{"formula": "antimony-doped CdTe (F-43m) with a dopant concentration of 9.0×10²⁰ atoms/cm³ (6.25% of the tellurium replaced)", "case": "periodic array of neutral dopants, at the undoped r2SCAN+rVV10 lattice, no spin-orbit coupling", "xc": "DFT (r2SCAN)", "remark": "not checked against measurements", "E_V − E_F (undoped host with the same number of holes in jellium) [eV]": 0.196}
{"formula": "orthorhombic titanium disilicide", "sg": "#70", "case": "vanadium dopant on a Ti site, rich limits set by the pure elements or spontaneous vacancies, ignoring other compounds", "xc": "optB86b-vdW on r2SCAN geometries", "remark": "not checked against measurements", "defect formation energy of dissolved V, Ti-rich chemical potentials, bulk V reference [eV]": 0.35, "defect formation energy of dissolved V, Si-rich chemical potentials, bulk V reference [eV]": -1.30}
{"formula": "a-Ga-Zn-O (cation ratio Ga:Zn = 2:1)", "case": "Ga atom (bonded to 4 O; 3.78 Å from the defect) at an O vacancy with one H 3.5 Å away (charge -1; as H on metal; the missing O was bonded to 2 Ga and 1 Zn; the metals nearest to the vacant site are Ga at 1.3 Å, Ga at 1.8 Å, Zn at 2.1 Å, Ga at 3.2 Å and Ga at 3.5 Å)", "xc": "HSE06 on r2SCAN geometries", "remark": "such values missed their lab check; a learned potential made the glass; metals trap two of the electrons; the sign means little, as η is near 1", "NQCC C_Q for Ga-71 [MHz]": -14.8}
{"formula": "indium phosphide", "case": "Bi dopant on an In site, charge +2, atom: In with 4 P at 2.54 to 2.62 Å, 4.2 Å from the defect", "xc": "r2SCAN ΔSCF", "remark": "such values missed their lab check, which had only other elements; one k-point can split like atoms by about 0.3 eV", "ΔE_B(In 3d) relative to the perfect crystal [eV]": 0.53, "initial-state contribution to the In 3d core-level shift relative to the perfect crystal [eV]": 0.55, "final-state contribution to the In 3d core-level shift relative to the perfect crystal [eV]": -0.02}
{"formula": "monoclinic BiSbTe3", "sg": "#10", "case": "B dopant on a Sb site, an ordered alloy", "xc": "r2SCAN+rVV10", "nearest-neighbour B–Te distance, charge state 0 [Å]": 2.18, "magnitude of the B displacement from its lattice site for defect charge 0 [Å]": 1.28}
{"formula": "aqueous [Pt(CH2N5)(OH)(H2O)2]", "case": "square planar, singlet, ligand bound by 1 ring N; ligand, in any protonation state: 5-aminotetrazolate", "xc": "B3LYP-D4/C-PCM with 12 explicit outer waters", "Pt–N(ligand ring) bond length (mean) [Å]": 2.011, "mean Pt–O(hydroxido) bond length [Å]": 2.015, "⟨r(Pt–OH2)⟩ [Å]": 2.080, "no. of H-bonds donated to outer H₂O": 5, "number of H-bonds accepted from outer-shell waters": 5}
{"formula": "Zn2SnO4 (P4122) with Ta on 25% of the Sn sites (3.1×10²¹ cm⁻³)", "case": "periodic array of neutral dopants, at the undoped r2SCAN lattice, no spin-orbit coupling", "xc": "TASK on r2SCAN geometries", "remark": "not checked against measurements; dopant states pin the Fermi level, so the carrier count is an estimate", "second Ta d level from the bottom in the conduction band, centroid E − E_VBM [eV]": 5.12, "minimum energy of the second-lowest Ta d band within the conduction band, measured from the valence-band edge [eV]": 4.65, "top of the second-lowest Ta d level in the conduction band above the valence band edge [eV]": 5.66, "filling of the second-lowest tantalum d level in the conduction band [%]": 0.0, "fraction of the second-lowest Ta d conduction-band state localized on Ta [%]": 66}
{"formula": "tetragonal titanium trialuminide", "sg": "#139", "case": "pair made of an Al monovacancy and the N interstitial, vacancy on the 4d Al site, D022 structure", "xc": "RPBE", "remark": "not checked against measurements", "formation energy relative to the most stable N site in the extreme Al-rich limit, where a native defect has zero formation energy [eV]": 1.77, "formation energy relative to the most stable N site in the extreme Ti-rich limit, where a native defect has zero formation energy [eV]": 1.17, "formation energy above that of the most favorable N site, for chemical potentials at the middle of their allowed range [eV]": 1.47}
{"formula": "amorphous In-Ga-Zn oxide (In:Ga:Zn = 10:1:1)", "case": "In atom (bonded to 6 O; 3.62 Å from the defect) at interstitial H (charge +1; as a hydroxyl; nearest metals Zn at 2.5 Å, In at 2.8 Å, In at 2.9 Å, In at 3.0 Å and In at 3.0 Å)", "xc": "DFT (r2SCAN)", "remark": "such values missed their lab check, which had only other elements; a learned potential made the glass; the structure isn't a minimum in HSE06; includes a lasting rearrangement of the glass", "C_Q(¹¹⁵In) [MHz]": 116, "asymmetry η_Q of the quadrupole coupling tensor": 0.74}
{"formula": "gaseous Cr(CO)5(OH2)", "case": "name: aquapentacarbonylchromium", "xc": "binary-encounter-Bethe (BEB) theory on G0W0 levels//ωB97X-D3(BJ)", "remark": "not checked against measurements", "total electron-impact ionization cross section at 8 eV [Å²]": 0.146, "total electron-impact ionization cross section at 10 eV [Å²]": 0.842, "total electron-impact ionization cross section at 12 eV [Å²]": 1.49, "total electron-impact ionization cross section at 15 eV [Å²]": 2.52, "total electron-impact ionization cross section at 20 eV [Å²]": 6.41, "total electron-impact ionization cross section at 30 eV [Å²]": 13.2}
{"formula": "F-covered Pd(111) at a coverage of 15.3 F atoms/nm², starting from the clean surface", "case": "removal of one surface atom as Pd(g), 0.79 nm² cell", "xc": "r2SCAN+rVV10", "remark": "not checked against measurements; a rebuilt layer, which a real surface needn't reach; an upper bound; its electronic state is in doubt; r2SCAN+rVV10's magnetism here may be an artefact", "lowest removal energy found among the sites, with any ligands supplied by the surface [eV]": 4.69}
{"formula": "polar o-ZrO2 co-doped on the cation sublattice with Ga (3.12%) and V (3.12%)", "case": "stress-free, one quasi-random Zr30GaVO64 cell, uniform polarization reversal through the tetragonal structure", "xc": "HSE06 on r2SCAN+rVV10 geometries", "calculated band gap E_g (at the transition state) [eV]": 3.68}
{"formula": "a-In-Ga-O (cation ratio In:Ga = 2:1)", "case": "O atom (bonded to 3 Ga; 2.92 Å from the defect) at an O vacancy holding one H (charge -1; as H on metal; the missing O was bonded to 2 In and 2 Ga; nearest metals In at 1.9 Å, Ga at 1.9 Å, Ga at 2.1 Å, In at 2.6 Å and Ga at 3.5 Å)", "xc": "DFT (r2SCAN)", "remark": "not checked against measurements; a learned potential made the glass; metals trap two of the electrons, and in HSE06 such forms are almost never as stable as charge +1; without the cell's charged background, about 0.2 eV higher per unit of positive charge; with the core hole its sign may differ", "initial-state O 1s core-level binding energy shift relative to the O average in the defect-free film [eV]": 0.79, "initial-state chemical shift of the O 1s XPS binding energy from the same atom's defect-free value [eV]": -0.11}
{"formula": "gaseous SbH2(OMe)", "case": "name: dihydrido(methoxo)antimony", "xc": "binary-encounter-Bethe (BEB) theory on Hartree-Fock orbitals with an ωB97M-V threshold", "remark": "this method missed its lab check", "peak total electron-impact ionisation cross-section [Å²]": 9.25}
{"formula": "(0001)-oriented hexagonal La2O3 with a hydroxylated surface carrying 10.0 OH sites per nm²", "case": "Cl atom (bonded to La of the surface; accepting 4 H bonds from O) of reacted SiCl4 (split into Cl3Si (on O) and Cl (on La)), coverage 0.83 per nm²", "xc": "PBEsol ΔSCF on r2SCAN+rVV10 geometries", "remark": "its lab check passed, but had no case like this; one of several forms of this termination; the surface is metastable, as it has a lower form; other products may be lower; a little less sure, as it converged slowly", "BE(Cl 2p3/2) relative to E_vac of the surface prior to adsorption (single-line experimental calibration) [eV]": 201.19}
{"formula": "initially bare tetragonal SrTiO3(001), TiO2-ended, after replacing 9.9 O per nm² by 2 F each", "case": "removal of one surface atom as TiF4(g), 1.21 nm² cell", "xc": "rev-vdW-DF2//r2SCAN+rVV10", "remark": "not checked against measurements; a rebuilt layer, which a real surface needn't reach; an upper bound; the slab may be too thin", "lowest removal energy found among the sites, with any ligands supplied by the surface [eV]": 3.11}